Simulation summary

[ωB97M-V//ωB97X-D3(BJ)] gas-phase ion-pair formation e⁻ + SiCpCl2 → SiCl2⁻ + Cp⁺ + e⁻ (remark: not checked against measurements): thermochemical threshold Eth(0 K) = 8.35 eV
[transition-state theory on rev-vdW-DF2//r2SCAN+rVV10] methylated amorphous SiO₂ with 2.8 Si-CH₃/nm² and 1.4 OH/nm² (model of SiOCH), reaction O-H* + SiMe3Cl → O-SiMe3* + HCl (SiMe3Cl = chlorotrimethylsilane), 1.45 nm² cell, gas at 10 Pa (remark: not checked against measurements; one patch of a glass that a learned potential made; the slab may have a lower form): Arrhenius activation energy of the gaseous product's desorption step, 250 °C = 0.24 eV, common logarithm of k_des in s⁻¹ for the volatile product at 250 °C = 12.6